KGeP (P3m1) | r2SCAN | softest optical mode frequency at q = 0 (negative if unstable) 99.91 cm-1 | κ_l,avg (300 K) 6.935 W/(m K) | in-plane (⊥ c) lattice thermal conductivity at 300 K 8.150 W/(m K) | c-axis lattice thermal conductivity at 300 K 4.504 W/(m K) | lattice thermal conductivity (κ_xx + κ_yy + κ_zz)/3 at 300 K with one isotope per element 7.244 W/(m K)
B2 VRu, +3% biaxial strain in the (110) plane | r2SCAN+rVV10 | mean density of states in a window of roughly ±0.2 eV centred on E_F 1.650 states/eV per atom | mean Fermi velocity ⟨v_F⟩ 2.967 10⁵ m/s | strain energy 26.88 meV per atom | mean biaxial stress (tension positive) 10.26 GPa
NbSe₂ (niobium selenide) (No. 166) | PBEsol+DMFT | maximum long-time d-shell magnetic moment in the paramagnetic phase 0.201 Bohr magnetons | maximum short-time (τ = 0) d-shell moment 1.714 Bohr magnetons | m*/m_band 1.140
Nb₄CP₂N (No. 164) | r2SCAN | mean density of states in a window of roughly ±0.2 eV centred on E_F 0.430 states/eV per atom